Computed values

NbWSe4 (space group P-6m2) was studied in rVV10, where its E_f equals -0.6 eV atom⁻¹.
Within WC, MnZn4 (space group Im-3m) (remark: not the ground state) is found to have a net magnetic moment μ of 0.0 μ_B/atom.
Within HSE06@PBE, LaYAl2O6 (space group No. 155) (-0.5% uniaxial strain along [0001]) is found to have a computed lowest direct bandgap of 6.739 eV.
Within SevenNet-0 (machine-learned potential), CoNi2Ge6 (space group No. 139) is found to have a bulk modulus B0 of 104 GPa.